DFT (r2SCAN) run on Na2O5Te2 (space group C2/c), (100) surface plane, top layer O, then NaO, from the bulk band edges finished: EA = 2.33 eV
r2SCAN+rVV10 run on Co(C4H6N8)(N3)2 (space group P-1), (001) surface, ending in N over N, N and Co, from the bulk band edges finished: EA = 4.84 eV
hybrid DFT (HSE06) run on groatite (CaH2Mn2NaO12P3), (110) surface plane, top layer O, then O and MnH2O, from the bulk band edges finished: EA = 1.77 eV
hybrid DFT (HSE06) run on CaZn2P2 (space group P-3m1), (10-12) surface, ending in half a plane of Ca over Zn, from the bulk band edges finished: EA = 2.08 eV